At the PBEsol level, Ba2RuTaO6 (space group P4/mmm, tetragonal) (+1.2% biaxial strain in the (001) plane) shows a mean atomic volume of 13 Å³/atom. At the r²SCAN level, alpha2-Ti3Ga (remark: doubtful) shows an electronic density of states near the Fermi level (within about 0.2 eV) of 0.642 states/eV per atom.